Calculated properties

Within r2SCAN meta-GGA, BeSiN2 [Pmc21] is found to have a density of 3.26 g/cm³, an energy above competing phases of -139 meV/atom and a cohesive energy of 5.91 eV/atom. In experiments on BeSiN2 (wurtzite, P63mc), the density is 3.24 g/cm³ (X-ray density).

rock-salt nickel oxide (start: HSE06) was studied in spin-polarised G₀W₀@HSE06, where its margin from the conduction edge up to the lowest empty d level by G0W0 from HSE06 equals 0.55 eV.

Within r²SCAN+rVV10, Nd4O5Se [P-3m1] is found to have a volume of 17.2 Å³/atom.

Gd<sub>2</sub>Mn<sub>2</sub>Ni<sub>5</sub>Cu<sub>3</sub> [Cmcm, No. 63] was studied in r2SCAN meta-GGA, where its bulk modulus equals 130 GPa.

calcium magnesium nitride [P-3m1, No. 164] was studied in r2SCAN meta-GGA, where its density equals 2.96 g/cm³, its energy above competing phases equals -48 meV/atom and its cohesive energy equals 4.00 eV/atom.

Within r2SCAN meta-GGA, Cr<sub>2</sub>Mn<sub>6</sub>Cu<sub>3</sub>Al<sub>8</sub>Si<sub>10</sub> [I4/mmm, No. 139] is found to have a bulk modulus of 182 GPa.

CuBe [Pm-3m] was studied in GGA-PBEsol, where its net magnetic moment equals 0.00 μB/atom.

Ag2CuO4 [I41/a] was studied in r²SCAN+U, where its volume equals 14.2 Å³/atom.

LiNi<sub>4</sub>H<sub>5</sub> [I4/m, No. 87] (spin-orbit: if heavy) was studied in linear response in r²SCAN, where its electron-phonon coupling λ equals 0.47.

Si<sub>2</sub>C<sub>5</sub> [Pna2<sub>1</sub>, No. 33] was studied in GGA-PBEsol, where its density equals 1.74 g/cm³ and its energy above competing phases equals 1249 meV/atom.

Within r²SCAN+rVV10, Sr6Ca2YO9 [R-3] is found to have a formation energy of -3.09 eV/atom.

Within r2SCAN meta-GGA, CdGa<sub>2</sub>SiP<sub>4</sub> [I-42m, No. 121] is found to have a calculated band gap of 1.70 eV.

CaAl9Bi2Sb7Te [R3m] was studied in HSE06 hybrid DFT, where its calculated band gap equals 0.79 eV.

Within r²SCAN, from the optical spectrum, Co<sub>25</sub>Ni<sub>4</sub> [I-43m, No. 217] is found to have a plasma energy of the free electrons of 5.06 eV.

Within anisotropic Eliashberg theory in PBEsol, MgCu<sub>3</sub>H [Pm-3m, No. 221] is found to have a superconducting temperature by anisotropic Eliashberg theory of 25.6 K.

Within r2SCAN meta-GGA, Ba<sub>4</sub>Zr<sub>3</sub>O<sub>10</sub> [I4/mmm, No. 139] is found to have a net magnetic moment of 0.00 μB/atom.

Within phonons at Γ and the response to a field (r²SCAN+rVV10), Te4S [C2] (temperature: 300, bands: hse06, carriers: electrons, doping: 19) is found to have a static permittivity, as AMSET was given it of 29.0 and a polar phonon's effective energy of 13 meV.

Within r2SCAN meta-GGA, PbBiTe<sub>4</sub> [P-3m1, No. 164] is found to have a density of 7.25 g/cm³, an energy above competing phases of 32 meV/atom and a cohesive energy of 2.61 eV/atom.

NiTaVO<sub>6</sub> [C2/m, No. 12] was studied in HSE06, on the structure from r²SCAN, where its electronic permittivity equals 5.29.

Sc<sub>2</sub>BC<sub>2</sub> [I4/mmm, No. 139] was studied in r2SCAN meta-GGA, where its phonon-limited resistivity at 300 K along the best direction equals 12.16 μΩ cm, its ratio of the highest to the lowest resistivity by direction equals 2.49, its phonon-limited resistivity at 77 K by Ziman's formula in r2SCAN equals 0.91 μΩ cm, its rise of the phonon-limited resistivity with temperature at 300 K in r2SCAN equals 0.493 % per K, its Drude lifetime of the electrons at 300 K in r2SCAN equals 16.2 fs and its plasma energy in r2SCAN equals 3.86 eV.

Ru<sub>2</sub>InGa<sub>4</sub>Al [Pnnm, No. 58] was studied in r2SCAN meta-GGA, where its net magnetic moment equals 0.00 μB/atom.

CsVN<sub>2</sub> [Cmce, No. 64] was studied in r2SCAN meta-GGA, where its net magnetic moment equals 0.00 μB/atom.

Within r²SCAN+rVV10, the (11-1) surface of (B3P4H16)(BF4) [Cm] is found to have a surface energy of 0.20 J/m2.

Within phonons alone in r²SCAN, at 300 K, Y<sub>2</sub>Au<sub>3</sub>Al<sub>5</sub> [Ibam, No. 72] is found to have a mean free path of electrons at 300 K in r2SCAN of 8.1 nm.